First-principles data

Task: estimate the r2SCAN result for an O atom (bonded to 1 In, 1 Ga and 1 Zn; 2.63 Å from the defect) at an O vacancy holding two H (charge +2; as one H on metal and a hydroxyl; the missing O was bonded to 2 In and 1 Ga; nearest metals Ga at 1.7 Å, In at 2.0 Å, In at 2.3 Å, In at 3.6 Å and Zn at 4.6 Å) in low-density amorphous InGaZnO$_{4}$ (4.75 g/cm³) (remark: such values missed their lab check; a learned potential made the glass).
Answer: quadrupole coupling C_Q of ¹⁷O -3.69 MHz and field-gradient asymmetry η 0.72